DFT results

NaLiZnS$_{2}$ (P3m1) / PET-OMat-S (machine-learned potential) / polycrystalline shear modulus in the Voigt-Reuss-Hill approximation 22.90 GPa / modulus of elasticity (Hill average) 57.65 GPa / Poisson's ratio (Hill) 0.259 / isotropic aggregate V$_{P}$ 4.990 km s⁻¹ / transverse wave speed c$_{T}$ in a polycrystalline solid 2.848 km s⁻¹ / θ$_{D}$^el 354.7 K
TiTa$_{5}$Ge$_{3}$ (R3), (0001) in-plane biaxial strain of +0.8% / PET-OMat-S (machine-learned potential) / elastic strain energy 1.394 meV per atom / mean in-plane stress (negative in compression) 1.515 GPa
V2N (I41/amd) / MACE-MPA-0 (machine-learned potential) / incompressibility 195 GPa
Ca$_{6}$Al$_{2}$O (Fm$\bar{3}$m) / HISS / atomic volume 27 Å³/atom
MoPt$_{2}$ (Immm), at 8 GPa / rev-vdW-DF2 / density of states within about 0.2 eV of the Fermi energy 0.592 states/eV per atom / average v$_{F}$ 5.516 10⁵ m/s
Sc$_{3}$Ru$_{2}$Zn$_{4}$ (C2/m) / PBEsol / lowest optical-branch frequency at the BZ center (negative for an imaginary mode) 73.51 cm^-1
Ga$_{2}$Al$_{4}$P$_{3}$Sb$_{3}$ (Pmm2) / r2SCAN / atomic volume 25 Å³/atom
Zr2NbB6 (R-3m) / PET-OMat-S (machine-learned potential) / incompressibility 247 GPa
VSiC$_{2}$ (P3m1), uniaxial strain ε = -0.5% along [11$\bar{2}$0] / PBEsol / atomic volume 11 Å³/atom
Sc$_{2}$Al$_{3}$InN$_{6}$ (P1) / PET-OMAD-S (machine-learned potential) / atomic volume 12 Å³/atom
La2PtP2 (P63/mmc) / PBEsol / atomic volume 23 Å³/atom
Fr$_{2}$TeCl$_{6}$ (Fm$\bar{3}$m), (110) in-plane biaxial strain of +0.8% / r2SCAN (remark: doubtful) / CBM effective mass 0.72 m0
delafossite copper gallium oxide (R$\bar{3}$m), uniaxial strain ε = -0.75% along [11$\bar{2}$0] / PBEsol / elastic strain energy 0.407 meV per atom / uniaxial stress (+ tensile, − compressive) -1.591 GPa
CuAlTe2 (I-42d), -2.25% uniaxial strain along [001], other dimensions held / HSE06 / average nearest-neighbor distance 2.591 angstrom / minimum distance from Cu to its nearest neighbors 2.583 angstrom / maximum first-shell Cu–neighbour separation r$_{max}$ 2.583 angstrom
K2PdHg2Cl8 (C2/m), +1.5% biaxial strain in the (100) plane / sX-LDA / computed E$_{g}$ 3.4 eV
Cu$_{2}$MnAlO$_{4}$ (P$\bar{3}$m1) / LDA / computed E$_{g}$ 0.0 eV